1. monoclinic Li6Ni9CoO20 in C2/m: r²SCAN density 4.74 g/cc, decomposition energy (negative if stable) 61 meV per atom, cohesive energy E_c 4.49 eV atom⁻¹, electronic DOS g(E_F) 0.31 per eV per atom
2. orthorhombic Pt3Sn2 in Cmcm: r²SCAN density 14.46 g/cc, decomposition energy (negative if stable) 24 meV per atom, cohesive energy E_c 5.21 eV atom⁻¹, electronic DOS g(E_F) 0.35 per eV per atom
3. monoclinic La6Zn2O10(O2) in Cm: r²SCAN density 5.91 g/cc, decomposition energy (negative if stable) 55 meV per atom, cohesive energy E_c 6.09 eV atom⁻¹
4. trirutile Cr2WO6: r²SCAN density 6.85 g/cc, decomposition energy (negative if stable) -14 meV per atom, cohesive energy E_c 5.95 eV atom⁻¹ [experimental value: density 6680 kg/m³, or 6.68 g/cm³]
5. TiFeGe in P-62m: r²SCAN density 6.93 g/cc, decomposition energy (negative if stable) 17 meV per atom, cohesive energy E_c 4.91 eV atom⁻¹, electronic DOS g(E_F) 0.51 per eV per atom
6. orthorhombic Y2CuTe in Cmcm: r²SCAN density 5.99 g/cc, decomposition energy (negative if stable) 47 meV per atom, cohesive energy E_c 4.48 eV atom⁻¹, electronic DOS g(E_F) 0.46 per eV per atom
7. monoclinic Ag8Al8PoS15 in C2: r²SCAN density 4.21 g/cc, cohesive energy E_c 3.91 eV atom⁻¹
8. orthorhombic CaSc2S4 in Pnma: r²SCAN density 2.95 g/cc, decomposition energy (negative if stable) -4 meV per atom, cohesive energy E_c 5.41 eV atom⁻¹
9. Pb7CdSn24Te32 in R3m: HSEsol density 7.00 g/cc, decomposition energy (negative if stable) 8 meV per atom
10. orthorhombic europium(III) iodide (EuI3) in Cmcm: r²SCAN+rVV10 density 5.85 g/cc, decomposition energy (negative if stable) 27 meV per atom, cohesive energy E_c 3.10 eV atom⁻¹, electronic DOS g(E_F) 1.14 per eV per atom
11. K2CeTe3O12 in R-3m: r²SCAN density 4.51 g/cc, decomposition energy (negative if stable) 41 meV per atom, cohesive energy E_c 4.28 eV atom⁻¹
12. Nd5SiTe5 in C2/m: r²SCAN density 6.13 g/cc, decomposition energy (negative if stable) 6 meV per atom, electronic DOS g(E_F) 0.24 per eV per atom
13. Li4Pd3Ga in R-3m: r²SCAN density 6.42 g/cc, decomposition energy (negative if stable) 0 meV per atom, cohesive energy E_c 3.18 eV atom⁻¹, electronic DOS g(E_F) 0.35 per eV per atom
14. tetragonal SmCu2Sn2 in P4/nmm: r²SCAN density 8.32 g/cc, decomposition energy (negative if stable) 4 meV per atom, electronic DOS g(E_F) 0.31 per eV per atom
15. orthorhombic ZnFeGaO4 in Imma: r²SCAN density 5.75 g/cc, decomposition energy (negative if stable) 27 meV per atom, cohesive energy E_c 4.72 eV atom⁻¹
16. orthorhombic Rh16W7PO48 in Fmmm, without spin polarization: r²SCAN density 8.11 g/cc, cohesive energy E_c 5.40 eV atom⁻¹, electronic DOS g(E_F) 0.223 per eV per atom